First-principles data

## MoN(PF3)3 on β-Mo2N(001) with both Mo and N atoms in the terminating layer
optB88-vdW//rev-vdW-DF2 results
remark: the same calculation in rev-vdW-DF2 missed its lab check; the program warned about an electronic state
formation energy relative to Mo(s), HF(g), PH3(g), NH3(g) and H2(g): -7.92 eV

## a single Mo adatom on Cu(100) with Au in a quarter of its top layer
r2SCAN+rVV10 results
remark: the adatom is metastable, as it's lower once it enters or rearranges the surface; the added element's arrangement is assumed
shortest distance to an Cu atom at the most stable adsorption site: 2.56 Å
Δz from the clean surface's topmost atom, at the most stable binding site: 1.78 Å
net Bader charge at the lowest-energy adsorption site: 0.47 e
adatom spin moment magnitude (Hirshfeld) at the preferred adsorption site: 4.08 Bohr magnetons

## hydroxylated wurtzite ZnO(0001), with 5.6 bridging OH per nm², band of the bend of OH bonded to three Zn (the higher in wavenumber of 2 such; one mode per cell) at the reacting site after the step O-H* + SiMe3(NMe2) → O-SiMe3* + HNMe2, 1.1 nm² cell
rev-vdW-DF2 results
remark: not checked against measurements; the slab has an unscreened polarization field; the product may have lower forms
IR band intensity per simulation cell (electric field along the surface normal): 0.2 km/mol

## gas-phase reaction Al(CH3)2Cl + N2H4 → Al(NH2NH)(CH3)2 + HCl
r2SCAN-D4//ωB97X-D3(BJ) results
enthalpy change from reactants to products at 298 K: 69.4 kJ/mol

## reaction MoH2Cp2* → MoH2(cyclo[CCHCHCHCH])(Cp)* + H* on Mo(110) precovered with 11.4 NH per nm², surface cell area 1.75 nm²
harmonic transition-state theory on r2SCAN+rVV10//rev-vdW-DF2 results
remark: the same calculation in rev-vdW-DF2 missed its lab check on clean surfaces' barriers; it may split as it lands; the layer rearranges into a higher form than its reference, and a lower one may exist; the barrier may be too low, as DFT didn't follow the whole path; may be too fast, as any rise to the separated fragments isn't counted
log10 of the rate constant of the forward reaction in s⁻¹ at 200 °C: -1.5
log10 of the rate constant of the forward reaction in s⁻¹ at 300 °C: 0.9
log10 of the rate constant of the forward reaction in s⁻¹ at 400 °C: 2.6

## atomic H adsorbed on a free monolayer of WSe2, coverage 0.66 per nm²
r2SCAN+rVV10 results
closest bonding distance of adsorbate H to surface W: 1.85 Å

## amorphous In-Ga mixed oxide with a molar In-to-Ga ratio of 3:1, O atom (bonded to 2 In and 1 Ga at 1.89 to 2.19 Å), undefected host, quenched structure no. 4
LAK on r2SCAN geometries results
remark: such values missed their lab check; a learned potential made the glass
¹⁷O quadrupolar coupling constant C_Q: 2.41 MHz

## otherwise H-passivated Si(001)-2×1 surface with rebonded SB steps, reaction Ge2H6(g) → Ge2H5* + H* (dissociative adsorption) at two neighbouring rebonded atoms at a step's foot (bare Si and bare Si), 4.73 nm² surface cell
HSE06-D3(BJ)//r2SCAN+rVV10 results
remark: r2SCAN+rVV10 missed its lab check on barriers; the saddle may be that of another motion
activation energy from the adsorbed state: 0.08 eV
relative energy of the transition state (zero = separated reactants): -0.54 eV
reverse reaction barrier: 2.45 eV
E_a,overall (largest energy increase from any state to a later one): 0.08 eV

## bare β-Si3N4(0001), O atom (in C5H7O2; bonded to C, and to Si of the surface; accepting an H bond from N; one of 2 alike) of reacted acetylacetone (enol) (split into C5H7O2 (on N and Si) and H (on N)), coverage 0.67 per nm²
PBEsol ΔSCF on r2SCAN+rVV10 geometries results
remark: its lab check passed, but had no case like this; the surface is metastable, as it has a lower form; other products may be lower
O 1s BE (vs. E_vac of the adsorbate-free surface, one-point calibration to experiment): 537.32 eV

## scission of surface-bound CCHCH2CCCHCHC into surface-bound CHCCCH2CHC and CHC on Rh(211)
RPBE//rev-vdW-DF2 results
remark: not checked against measurements
reaction energy for separately adsorbed reactants and products: -0.56 eV

## loss of one I atom from adsorbed SiI2N(CH3)2 to the surface, forming SiIN(CH3)2* and I*, on Si-terminated Mo3Si(110)
rev-vdW-DF2 results
remark: not checked against measurements
reaction energy for separately adsorbed reactants and products: -0.08 eV

## a-AlOF, reaction Al* + 3 F* → Al vacancy + AlF3(g) at a top Al atom (originally bonded to 4 F and 2 O), with surface reconstruction, 1.39 nm² surface cell
RPBE//r2SCAN+rVV10 results
remark: not checked against measurements; one site of one small amorphous model
energy required for desorption of the etch product: 3.04 eV

## the second intermediate in the aqueous cleavage of the Si-N bond of SiF3-NHSiH3 (a cluster model of silicon nitride) by HF with HCl, 3 further explicit waters, etchant at 1 mol/L, its parts already together, associative path; at this point: adduct
ωB97M-V/SMD//B3LYP-D4 results
Si(central)–N(leaving) Wiberg index: 0.47
IAO partial charge of the central Si: 2.06 e
net atomic charge of the leaving N from IAO population analysis: -0.95 e

## one Ru atom on a freestanding ML h-BN membrane with a tetra-vacancy (N site and its three nearest-neighbour sites empty), as-landed position, N_sheet = 68 with PBC
r2SCAN+rVV10 results
E_HOMO vs. vacuum level on the side with the atom: -5.90 eV
E_LUMO vs. vacuum level on the side with the atom: -5.42 eV

## amorphous SiO2 with 4.1×10¹⁴ OH/cm², reaction O-[C8H11O2Si]* + Hf(NMe2)4 → O-Hf(NMe2)3* + [C8H11O2Si]NMe2 (Hf(NMe2)4 = tetrakis(dimethylamido)hafnium) at a full inhibitor layer of trimethoxy(phenyl)silane (bound by SiPh(OMe)3 + H* → SiC8H11O2* + CH4O; 2.1 per nm²), 1.45 nm² supercell
HSE06-D3(BJ)//r2SCAN+rVV10 results
remark: not checked against measurements; one patch of a glass that a learned potential made; the slab has a lower form
ΔE_TS (vs. separated reactants): 0.92 eV
activation barrier from the adsorbed state: 1.82 eV
energy of the adsorbed products relative to the separated reactants: 0.06 eV
ΔE_r for non-interacting reactants going to non-interacting products: -0.37 eV

## Ta at the Rh/α-Al2O3 coincidence phase boundary, (111) plane of Rh against the Al-terminated (0001) plane of α-Al2O3, solute on the most open Rh site, one per 0.75 nm², 3:1 cell match, 30° rotation, Al2O3 strain -2.2% and -2.2%
r²SCAN results
remark: not checked against measurements; an idealized interface, with no sites tried inside the Al2O3; the cell's two interfaces act on each other across the thin layer; the host has moments that may be an artifact
segregation energy ΔE_seg from a bulk Rh substitutional site (negative if bound): -0.33 eV

## wurtzite GaN with As on 8.33% of the anion sites, stress-free, Ga48N44As4 cell
r2SCAN+rVV10 results
mean in-plane Born effective charge of Ga (plane normal to c): 2.65 e
mean c-axis Born effective charge of Ga: 2.84 e
mean in-plane Born effective charge of N (plane normal to c): -2.76 e
mean c-axis Born effective charge of N: -2.90 e
mean in-plane Born effective charge of As (plane normal to c): -1.48 e
mean c-axis Born effective charge of As: -2.12 e

## clean NiSi(010) (Pnma setting, b the shortest axis), reacted PCl3 (split into Cl2P (on Ni and Si) and Cl (on Si)), coverage 0.89 × 10¹⁴ cm⁻²
r2SCAN on r2SCAN+rVV10 geometries results
remark: the thin slab distorts; the surface is metastable, as it has a lower form; other products may be lower
surface work function in the presence of the adsorbate: 4.83 eV

## cubic Sc2O3 (Ia-3), interstitial Cl
G0W0@r2SCAN + r2SCAN relaxation energies results
remark: a lower state may be missing; an unsure finite-size correction; the host's gap may be too narrow; not converged with the cell's size; not checked against measurements
(3+/1+) charge transition level above the VBM: 0.69 eV

## amorphous InGaZnO4, Zn atom (bonded to 5 O; 3.06 Å from the defect) at an O vacancy holding one H (charge +1; as H on metal; the missing O was bonded to 1 In and 2 Zn; nearest metals Zn at 2.0 Å, In at 2.1 Å, Zn at 2.3 Å, Ga at 2.8 Å and Ga at 3.0 Å)
LAK on r2SCAN geometries results
remark: such values missed their lab check; a learned potential made the glass; the sign means little, as η is near 1
⁶⁷Zn quadrupolar coupling constant C_Q: 24.5 MHz

## 2nd Si-N scission intermediate (Si nitride model cluster: Si(NH2)(OH)2-NHSiH3, etchant: H3PO4, solvent: water), 3 further explicit waters, etchant at 1 mol/L, associative path; at this point: adduct
B3LYP-D4/C-PCM results
d(Si–N) for the bond to the leaving group: 1.954 Å

## a-Ga2O3, Ga atom (with a share of the trapped electrons; neighbours O at 1.88, 1.91 and 1.95 Å; nearest metal Ga at 2.51 Å; 3.58 Å from the defect) at interstitial H (charge -1; as a hydroxyl; nearest metals Ga at 2.4 Å, Ga at 2.6 Å, Ga at 2.7 Å, Ga at 2.8 Å and Ga at 2.9 Å)
r²SCAN results
remark: a learned potential made the glass; metals trap two of the electrons, and in HSE06 such forms are almost never as stable as charge +1; includes a lasting rearrangement of the glass
Δn_s in the atomic sphere relative to the same atom without the defect: 0.17

## the reaction AlFI2* → AlFI* + I* on Al/Ni-terminated NiAl(110)
optB88-vdW//rev-vdW-DF2 results
remark: the same calculation in rev-vdW-DF2 missed its lab check; a bond is so stretched that an adsorbate may be little more than its pieces
energy barrier for the surface reaction from the adsorbed initial state: 0.10 eV

## La-doped polar orthorhombic ZrO2 (Pca2₁) with La on 12.5% of cation sites and charge-compensating vacancies on 3.12% of O sites, stress-free, Zr28La4O62 SQS supercell, one configuration
LDA results
remark: the polar phase is strongly distorted
mean static dielectric constant at fixed strain: 35.7
κ along the long axis a (static, fixed strain): 24.5
static relative permittivity ε_r along the b axis at constant strain: 32.5
static k value along the polar c axis at fixed strain: 50.1

## gaseous Al(NMe2), name: (dimethylamido)aluminium
binary-encounter-Bethe (BEB) theory on Hartree-Fock orbitals with an ωB97M-V threshold results
remark: not checked against measurements
total ionization cross section at an incident electron energy of 10 eV: 0.687 Å²
total ionization cross section at an incident electron energy of 12 eV: 1.62 Å²
total ionization cross section at an incident electron energy of 15 eV: 2.92 Å²
total ionization cross section at an incident electron energy of 20 eV: 5.35 Å²
total ionization cross section at an incident electron energy of 30 eV: 8.62 Å²
total ionization cross section at an incident electron energy of 50 eV: 11.0 Å²

## gas-phase dissociative attachment (e + FeH(CO) → CO + FeH⁻)
PBE0-D3(BJ)//ωB97X-D3(BJ) results
remark: not checked against measurements
thermodynamic energy threshold E_thr at 0 K: 0.77 eV

## gas-phase ion-pair formation e⁻ + Si(O)MeF → Si(O)Me⁺ + F⁻ + e⁻
r2SCAN-D4//ωB97X-D3(BJ) results
remark: not checked against measurements
thermodynamic energy threshold E_thr at 0 K: 11.27 eV

## amorphous In-Zn mixed oxide with a molar In-to-Zn ratio of 1:2, O atom (bonded to 2 In and 2 Zn; 3.73 Å from the defect) at an O vacancy (charge 0; the missing O was bonded to 2 In and 2 Zn; nearest metals In at 2.0 Å, Zn at 2.0 Å, Zn at 2.1 Å, In at 2.4 Å and Zn at 3.4 Å)
HSE06 on r2SCAN geometries results
remark: such values missed their lab check; a learned potential made the glass; it may ionize in a larger cell
¹⁷O quadrupolar coupling constant C_Q: -3.71 MHz

## the reaction Al(N(CH3)2)F2* → AlF2* + N(CH3)2* on Al-terminated RuAl(100)
harmonic transition-state theory on rev-vdW-DF2 results
remark: this method missed its lab check on barriers
log10 of the rate constant of the forward reaction in s⁻¹ at 200 °C: -0.6
log10 of the rate constant of the forward reaction in s⁻¹ at 300 °C: 1.8
log10 of the rate constant of the forward reaction in s⁻¹ at 400 °C: 3.5
lg(k_rev/s⁻¹) at 300 °C, site-normalised, unit coverages: 9.9
log10 of the reactive sticking coefficient at 300 °C: 0.0

## aqueous-phase deprotonation reaction [Ru(C3H4N2)(H2O)5]²⁺ → [Ru(C3H4N2)(OH)(H2O)4]⁺ + H⁺, ligand, in any protonation state: imidazole
LC-ωPBE-D3(BJ)/SMD//B3LYP-D4 with no outer waters and a literature proton hydration energy results
remark: the same calculation in ωB97M-V/SMD missed its lab check; the method's mean absolute error on like measurements is 4.1 log units
acid ionization constant (pK_a) at 25 °C: 12.1

## non-crystalline In–Ga–Zn oxide with [In]:[Ga]:[Zn] = 1:1:4, O atom (bonded to 1 In and 3 Zn; 3.47 Å from the defect) at interstitial H (charge -1; as H on metal; nearest metals Zn at 1.6 Å, Zn at 1.8 Å, In at 2.9 Å, Zn at 3.0 Å and In at 3.3 Å)
HSE06 on r2SCAN geometries results
remark: such values missed their lab check; a learned potential made the glass; usually not the lowest form at this charge
¹⁷O quadrupolar coupling constant C_Q: -4.21 MHz

## ilmenite-type CaSnO3, stress-free, space group R-3
HSE06 on r2SCAN+rVV10 geometries results
remark: not checked against measurements; the ilmenite-type cell's phonons weren't tested
calculated energy gap: 4.9 eV